Simulation summary

At the PBE+D3(BJ) level, TiHf2Se6 (P-3m1) (+1.6% biaxial strain in the (11-20) plane) (remark: doubtful) shows an average DOS within approximately ±0.2 eV of the Fermi level of 0.134 states/eV per atom.

According to RPBE+D3, Cu2TeSe (P-6m2) (-3% biaxial strain in the (0001) plane) has an average DOS within approximately ±0.2 eV of the Fermi level of 0.616 states/eV per atom, an energy relative to the unstrained structure of 5.109 meV/atom and an avg. in-plane stress (+ = tension) of -1.225 GPa.